{"formula": "Al4FeIr2", "sg": "P4/mmm, #123", "xc": "PET-OMat-S (machine-learned potential)", "heat of formation [eV per atom]": -0.7}
{"formula": "C3Nb2Ta3Ti", "sg": "P3m1, #156", "case": "neutral Ti vacancy (V(Ti)), 36-atom cell", "xc": "HSE06", "mean density of states in a window of roughly ±0.4 eV centred on E_F [states/eV per atom]": 0.302}
{"formula": "N4Sc2SnZn", "sg": "Pm, #6", "xc": "LDA", "heat of formation [eV per atom]": -1.3}
{"formula": "Cl2CsFHg(010) surface", "sg": "P21/m, #11", "case": "9.0 Å film", "xc": "HSE06", "remark": "doubtful: it includes the strain energy of another functional's geometry", "surface formation energy [J/m2]": 0.1}
{"formula": "Au2Mg3Zr(110) surface", "sg": "Pmc21, #26", "case": "4.0 Å film", "xc": "HSE06", "computed band gap [eV]": 0.0}
{"formula": "elpasolite F6InNaRb2", "xc": "RS-DDH", "computed maximum gap around the Fermi energy [eV]": 10.74, "computed highest occupied to lowest unoccupied eigenvalue gap [eV]": 10.74}
{"formula": "Au2ErIn(110) surface", "sg": "Fm-3m, #225", "case": "4.9 Å film", "xc": "r²SCAN", "maximum spin magnetic moment on a single atom [μ_B]": 2.621}
{"formula": "HfO4Sn", "sg": "Pmn21, #31", "case": "substitutional Ta impurity at the Hf site (Ta(Hf)), 1 in 4", "xc": "r²SCAN", "lattice parameter a [angstrom]": 3.202, "lattice constant b [angstrom]": 9.642, "lattice parameter c [angstrom]": 4.811, "doped-site bond distance d_avg, averaged over the 6 nearest neighbours [angstrom]": 2.022, "relative change in volume per atom [%]": 0.795}
{"formula": "AsGa2In2N3(11-20) surface", "sg": "R3m, #160", "case": "3.5 Å film", "xc": "rev-vdW-DF2", "computed band gap [eV]": 1.6}
{"formula": "Ag2ScY3(101) surface", "sg": "P4/mmm, #123", "case": "6.8 Å film", "xc": "PBEsol", "mean density of states in a window of roughly ±0.2 eV centred on E_F [states/eV per atom]": 1.345}
{"formula": "As2BiSr5", "sg": "Fmmm, #69", "case": "substitutional Sb impurity at the As site (Sb(As)), 1 in 8", "xc": "r²SCAN", "substitution energy [eV]": 0.5}
{"formula": "S2SnZn", "sg": "P63mc, #186", "xc": "rVV10", "K_0 [GPa]": 40}